Simulation summary

Compound; System; Method; Remark; Vertical emission energy for radiative electron capture at charge state +2 [eV]; Vertical defect-to-conduction-band transition energy, initial charge +1 [eV]
monoclinic HfO2; complex of a Sn substitutional on Hf and a vacancy on the O sublattice (Sn_Hf–V_O), at the O site with 3 Hf neighbors (average distance 2.08 Å), spin moment 0 μB in the +2 charge state and 1 μB in the +1 charge state, with the +2 charge state in a metastable structure; r²SCAN; "one charge is never the lowest (negative U); such energies were too low in their lab check"; 0.87; 3.61